Calculated properties

Ga₃MnRu₂ (space group C2) by r²SCAN => crystallographic density Dx 9.20 g/cm^3, decomposition energy (negative if stable) 67 meV/atom, cohesive energy Ec 4.38 eV atom⁻¹, N(EF) 0.37 per eV per atom
AlO₆PaPb₂ (space group R3) by r²SCAN => crystallographic density Dx 9.36 g/cm^3, decomposition energy (negative if stable) 98 meV/atom, cohesive energy Ec 5.86 eV atom⁻¹
6H-perovskite Ba₃DyO₉Ru₂ by HSE06 (remark: 4f levels left out) => calculated Eg^dir 1.70 eV
N₁₂Pt₂Ti₁₃ (0001) surface (space group P-3m1) by r²SCAN => surface energy per unit area 1.1 J m-2